Crystal	System	Method	Remark	Result
reaction Ru(EtCp)(dmpd)* → Ru(CH3C(CH)CHC(CH2)CH3)(EtCp)* + H* on Ru(10-15) precovered with 5.9 O per nm²	1.69 nm² cell, dmpd: 2,4-dimethylpentadienyl	rev-vdW-DF2	the layer rearranges into a higher form than its reference, and a lower one may exist; the search may have missed a lower arrangement of the layer	d(C–H) at the transition state for the bond being cleaved 1.61 Å; TS imaginary mode frequency with a frozen slab (absolute value) 761 cm⁻¹; net Bader charge of the adsorbate at the transition state 0.22 e; change in forward activation energy on including zero-point energy -0.11 eV
the reaction cyclo[CH2CHCHCHCHCHCHCH]* + O* → cyclo[CCHCH2CHCHCHCHCH]* + OH* on Rh(100)	-	rev-vdW-DF2	-	d(C–H) at the transition state for the bond being cleaved 1.47 Å; forming H-O bond distance at the TS 1.14 Å; TS imaginary mode frequency with a frozen slab (absolute value) 940 cm⁻¹; net Bader charge of the adsorbate at the transition state -0.84 e; change in forward activation energy on including zero-point energy -0.16 eV
cyclo[CH(CH2CH3)CH2CH2CH2CH2]* → cyclo[C(CH2CH3)CH2CH2CH2CH2]* + H* on the Al-terminated (100) surface of NiAl	-	rev-vdW-DF2	further bonds break past the saddle	d(C–H) at the transition state for the bond being cleaved 2.20 Å; TS imaginary mode frequency with a frozen slab (absolute value) 43 cm⁻¹; net Bader charge of the adsorbate at the transition state -0.74 e; change in forward activation energy on including zero-point energy -0.25 eV
reaction MoO2(acac)2* → MoO2(CH3C(O)CC(CH3)O)(acac)* + H* on Mo(110) precovered with 14.3 Al per nm²	1.75 nm² cell, acac: acetylacetonate	rev-vdW-DF2	the barrier may be too high, as the path starts above the reactants' lowest state	d(C–H) at the transition state for the bond being cleaved 1.42 Å; TS imaginary mode frequency with a frozen slab (absolute value) 723 cm⁻¹; net Bader charge of the adsorbate at the transition state -4.77 e; change in forward activation energy on including zero-point energy -0.16 eV
the reaction Ir(CH2CHCHCH2)* → Ir(CH2CHCHCH)* + H* on Ir(100)	-	rev-vdW-DF2	-	d(C–H) at the transition state for the bond being cleaved 1.49 Å; TS imaginary mode frequency with a frozen slab (absolute value) 756 cm⁻¹; net Bader charge of the adsorbate at the transition state -0.18 e; change in forward activation energy on including zero-point energy -0.16 eV
cleavage of CH2CCHN* into CH2CCN* and H* on the Al/Cu-terminated (101) surface of θ-phase CuAl2	-	rev-vdW-DF2	the surface itself rearranges	d(C–H) at the transition state for the bond being cleaved 1.60 Å; TS imaginary mode frequency with a frozen slab (absolute value) 846 cm⁻¹; net Bader charge of the adsorbate at the transition state -2.71 e; change in forward activation energy on including zero-point energy -0.19 eV
elementary step CH3CH(CH3)NCHCH3* + * → CH3CH(CH3)NCCH3* + H* on Ni2Al3(10-11) with Al termination	-	rev-vdW-DF2	-	d(C–H) at the transition state for the bond being cleaved 1.56 Å; TS imaginary mode frequency with a frozen slab (absolute value) 715 cm⁻¹; net Bader charge of the adsorbate at the transition state -1.56 e; change in forward activation energy on including zero-point energy -0.15 eV